r²SCAN on HSE06 geometries run on C [Fd-3m], Au on C's site, charge -2, spin 1/2, about Cs symmetry, nucleus: C with 4 C at 1.52 to 1.55 Å, 2.32 Å from the atom with the most spin (remark: in a test radical the isotropic part was over 25% off the all-electron value) finished: isotropic ¹³C hyperfine coupling a = 31.9 MHz, axial ¹³C hyperfine coupling b (A∥ = a + 2b) = 2.82 MHz
r²SCAN+rVV10 run on H-covered AlN(000-1), reaction GeH4(g) + H* → GeH3* + H2(g) (exchange with a surface group; the molecule's Ge atom gives one of its own H atoms to the leaving group, and takes the surface's) at a surface N atom, H on three top atoms in four, 1.00 nm² cell (remark: its k-points omit Γ, so the gap may be too wide) finished: highest occupied level of the slab (before the step, relative to vacuum) = -4.29 eV, lowest unoccupied level of the slab (before the step, relative to vacuum) = -0.69 eV, highest occupied level of the slab (after the step, with any gaseous product gone, relative to vacuum) = -4.45 eV, lowest unoccupied level of the slab (after the step, with any gaseous product gone, relative to vacuum) = -0.80 eV
PBEsol on HSE06 geometries run on ZrSiO4 [#141], defect pair of a La-on-Zr substitution and a H interstitial defect, charge +1, spin 1/2, about C1 symmetry, nucleus: Si with 4 O at 1.60 to 1.68 Å, 1.68 Å from the atom with the most spin (remark: this charge is never the stable one) finished: net spin on the atom (in its Voronoi cell) = -0.004 electrons
harmonic transition-state theory on RPBE//rev-vdW-DF2 run on reaction Rh(C2H4)2(Cp)* + O* → Rh(cyclo[CCHCHCHCH])(C2H4)2* + OH* on Rh(111) (remark: an adsorbate's ring lies on the surface, and has nearly left its metal) finished: log10 of the backward rate constant in s⁻¹ (300 °C, per site at unit coverages) = -2.2
HISS run on beta-Ga2O3 [C2/m], Ca on Ga's site next to a vacancy of O, on the O site with 3 Ga neighbours at a mean 1.91 Å and the Ga site with 6 O neighbours at a mean 2.00 Å, net spin 1 μB at charge 0 and 0 μB at charge -1, in a metastable form at charge -1 (remark: one charge is never the lowest (negative U); the host also self-traps holes; such values missed their lab check) finished: emission width at 0 K (hole capture at charge -1) = 0.55 eV
PBEsol on r²SCAN geometries run on TaB2 [P6/mmm], interstitial In (remark: not checked against measurements; it pushes an atom of B off its site) finished: solution energy (against bulk In) = 12.62 eV
HSE06-D3//r²SCAN+rVV10 run on SiH3(NiPr2) adsorbed on bare rutile TiO2(110), coverage 0.87 per nm², intact (remark: not checked against measurements; depends on the slab's thickness; at best metastable, as a reacted form is lower in r2SCAN+rVV10) finished: adsorption energy (negative if bound) = -1.23 eV
r2SCAN run on amorphous ternary oxide containing indium and zinc in a mole ratio of 5 to 1, In atom (bonded to 5 O; 3.45 Å from the defect) at interstitial H (charge +1; as a hydroxyl; nearest metals In at 2.6 Å, In at 2.6 Å, In at 2.6 Å, In at 2.8 Å and In at 3.4 Å) (remark: not checked against measurements; a learned potential made the glass; without the cell's charged background, about 0.2 eV higher per unit of positive charge; with the core hole its sign may differ) finished: initial-state In 1s binding-energy shift (relative to its element's mean in the defect-free film) = -0.37 eV, initial-state In 1s binding-energy shift (relative to the same atom without the defect) = 0.05 eV
TASK run on an N dangling bond (backed by two Si) near the interface of Si3N4 on the polar faces of Al0.25Ga0.75N, 4.6 Å into the amorphous Si3N4 from interface 2, the N face, (000-1), of Al0.25Ga0.75N against Si3N4 (remark: one site in one model; shallow levels aren't counted; the defect moves or rebonds away from this site) finished: stable charge with the Fermi level at the VBM of Al0.25Ga0.75N = 1 e, stable charge with the Fermi level at the CBM of Al0.25Ga0.75N = -1 e
DD-PBE0 on HSE06 geometries run on HfZrO4 [Pc], C on O's site next to Ti on Hf's site, polar orthorhombic phase, Hf and Zr in alternate (001) planes, charge +1, spin 1/2, on the O site with 2 Hf and 1 Zr at a mean 2.11 Å, about C1 symmetry, nucleus: Zr with 6 O at 2.03 to 2.28 Å and 1 C at 2.59 Å, 2.59 Å from the atom with the most spin (remark: this charge is never the stable one) finished: net spin on the atom (in its Voronoi cell) = 0.087 electrons
HSE06 on r²SCAN geometries run on amorphous In-Ga-Zn oxide (In:Ga:Zn = 2:3:1), Ga atom (bonded to 4 O; to 5 O without the defect; 3.79 Å from the defect) at an O vacancy holding one H (charge -1; as H on metal; the missing O was bonded to 1 In, 1 Ga and 2 Zn; nearest metals Zn at 1.8 Å, Zn at 1.9 Å, Ga at 2.1 Å, In at 2.4 Å and In at 3.4 Å) (remark: such values missed their lab check; a learned potential made the glass; metals trap two of the electrons, and in HSE06 such forms are almost never as stable as charge +1) finished: quadrupole coupling C_Q of ⁷¹Ga = -6.2 MHz
r²SCAN+rVV10//rev-vdW-DF2 run on gaseous Bi2F10 in the saturated vapor over solid BiF5, chain structure, space group I4/m, 1 formula unit per primitive cell (remark: the same calculation in rev-vdW-DF2 missed its lab check on differences between like compounds; melting and decomposition are ignored; the crystal's bond lengths may be wrong, to judge by measurements) finished: mole fraction (at the temperature where the vapor pressure is 1 Torr) = 0.85
DD-r²SCAN + one-dimensional multiphonon theory with HSE06 coupling run on diamond-cubic Ge [Fd-3m], Bi on Ge's site next to C on Ge's site, net spin 0 μB at charge +1 and 1 μB at charge 0 (remark: from an extrapolated curve; such values missed their lab check badly, and real capture can be far faster) finished: direct multiphonon capture cross-section at 300 K (electron capture at charge +1) = 4e-14 cm²
HSE06 run on zinc-blende InP [#216], defect pair of an In vacancy and a H interstitial defect, charge -1, spin 1/2, about Cs symmetry, nucleus: P with 4 In at 2.56 to 2.57 Å, 4.05 Å from the atom with the most spin finished: net spin on the atom (in its Voronoi cell) = 0.039 electrons, net s spin on the atom (in its PAW sphere) = 0.002 electrons, net p spin on the atom (in its PAW sphere) = 0.022 electrons
r2SCAN run on magnesium- and germanium-codoped wurtzite AlN, with 4.17% and 4.17% of cation sites occupied, respectively, stress-free, one quasi-random Al44Mg2Ge2N48 cell, uniform polarization reversal through the layered hexagonal structure (remark: the same calculation in r2SCAN+rVV10 missed its lab check; real films switch at far lower fields) finished: intrinsic coercive field from the path's steepest slope (forward) = 32.8 MV/cm, intrinsic coercive field from the path's steepest slope (backward) = 33.4 MV/cm
harmonic transition-state theory on RPBE//rev-vdW-DF2 run on the reaction Ni(tmeda)Cl2* + AlH(CH3)2* → Ni(tmeda)Cl* + AlH(CH3)2Cl* on Al-terminated Ni2Al3(10-11), tmeda: tetramethylethylenediamine (remark: a lower path, on which other bonds change too, may exist; a much lower path may exist) finished: log10 of the forward rate constant in s⁻¹ (200 °C, per site at unit coverages) = 2.4, log10 of the forward rate constant in s⁻¹ (300 °C, per site at unit coverages) = 4.3, log10 of the forward rate constant in s⁻¹ (400 °C, per site at unit coverages) = 5.5, log10 of the backward rate constant in s⁻¹ (300 °C, per site at unit coverages) = -0.7
RPBE ΔSCF on r²SCAN+rVV10 geometries run on Ru(0001) surface with a 1/4 ML p(2×2) oxygen adlayer in hcp hollow sites, Cr atom (bonded to 6 C, and to 3 Ru of the surface) of intact adsorbed Cr(CO)6, coverage 0.99 per nm² (remark: not checked against measurements; at best metastable, as a reacted form is lower; less sure for a transition metal in a compound) finished: core-level Cr 2p3/2 binding-energy shift (relative to Cr bonded to 6 C in gaseous Cr(CO)6, after adding the adsorbate-free surface's work function) = -2.05 eV
HSE06 ΔSCF on r²SCAN+rVV10 geometries run on amorphous SiO2 with 4.1 OH per nm², surface O atom (bonded to H and Si, and to Zr of the adsorbate; 0.6 Å below the adsorbate-free surface's top heavy atom) beside the adsorbed product of the step O-H* + (O)2Zr(NMe2)2* → (O)3Zr(NMe2)* + HNMe2 (earlier: Zr(NMe2)4 binds at O-H and loses NMe2 as HNMe2, then the grafted group loses NMe2 as HNMe2 to another O-H), coverage 0.69 per nm² (remark: its lab check passed, but had no case like this; one small patch, and a learned potential made the glass; the surface is metastable, as it has a lower form; the product may have lower forms) finished: core-level O 1s binding energy (from the vacuum level of the adsorbate-free surface, calibrated to one measured line) = 539.23 eV, core-level O 1s binding-energy shift (relative to the substrate's own line) = 1.06 eV
ωB97M-V/C-PCM//B3LYP-D4 run on F⁻ attack on a SiF3-OSi(OH)3 cluster representing SiO2 with Si–O bond rupture in aqueous medium, 1 further explicit water, etchant at 1 mol/L, associative path (remark: this method missed its lab check; the change with temperature is unreliable; with so few waters the barrier may be far off) finished: log10 of the Eyring rate per bond in s⁻¹ (80 °C, 1 mol/L of etchant) = 2.2
spin-polarized r²SCAN+rVV10 on geometries relaxed without spin run on shorted capacitor of polar (Pca21) ZrO2 (001) on Ti-ended TiN(111) and under Mo(110), 8 cation planes thick, rock-salt TiN and bcc Mo strained to fit the film, abrupt single-domain model, polarization counted from cubic fluorite, at the top electrode (remark: the same calculation in r2SCAN+rVV10 missed its lab check; a band edge is near the Fermi level in r2SCAN+rVV10, so carriers may spill into the film; electrons in the film probably pin an interface's barrier; includes any change in the interface's bonding) finished: change in the electron barrier on polarization switching (pointing away from the electrode minus toward it) = -0.18 eV
HISS run on wurtzite GaN [P63mc], Fe on Ga's site next to interstitial F, net spin 4 μB at charge 0 and 5 μB at charge -1 (remark: the same atoms are lower as another defect; such barriers missed their lab check, and real ones can be far lower) finished: classical capture barrier from the configuration-coordinate curves (electron capture at charge 0) = 1.59 eV, Marcus capture barrier (electron capture at charge 0) = 2.37 eV, Marcus capture barrier (hole capture at charge -1) = 0.02 eV
r2SCAN run on Si dangling bond back-bonded to two Si and one O near the HfO2/Si(001) interface, 0.6 Å into the Si from interface 2, the lower (001) face of Si against HfO2, total charge 0, reaction: among the atoms of Si• + HF, a step that breaks Hf-F and O-Hf and forms Si-F (remark: one path at one site in one model; a more direct path may be much lower; the reactants have a lower arrangement; not checked against measurements) finished: forward barrier = 0.53 eV
r2SCAN run on Re [P63/mmc], in tension along [10-10], other stresses relaxed (remark: in r2SCAN the structure is unstable, or nearly so, even before it's strained) finished: transverse strain (along [-12-10], at 15% tensile strain) = -3.1 %, transverse strain (along [-12-10], at 17.5% tensile strain) = -3.3 %, transverse strain (along [-12-10], at 20% tensile strain) = -3.4 %, transverse strain (along [-12-10], at 22.5% tensile strain) = -3.4 %, transverse strain (along [-12-10], at 25% tensile strain) = -3.3 %, transverse strain (along [-12-10], at 27.5% tensile strain) = -3.1 %
r²SCAN-D4/SMD//B3LYP-D4 run on silicon nitride wet-etch step in which water, aided by HF, cleaves the Si-N bond of the model cluster Si(OH)3-NH2 in aqueous solution, 3 further explicit waters, etchant at 1 mol/L, an alternative to the lowest path found, associative path (remark: this method missed its lab check; ωB97M-V's Si-N barriers are far below those from measured etch rates) finished: Gibbs energy barrier at 25 °C (largest rise from the reactants or any minimum reached first) = 15.7 kJ/mol